Simulation summary

rock-salt TaC [Fm-3m], +1.5% shear strain between [001] and [110] by HSE12s => computed band gap 0.0 eV
PdSb2 [Pnnm], +2.4% [010] uniaxial strain, lateral dimensions fixed by optB86b-vdW => computed band gap 0.0 eV; vs measured: unstrained PdSb2 (Pa-3): band gap = 0 eV (a metal, no gap)
LaPtSbO6 [P312], (0001) biaxial strain, ε = +1.6% by HSE06 => computed band gap 4.0 eV
Na3SrCa2AsSb2 [Amm2] by PBEsol => computed band gap 1.1 eV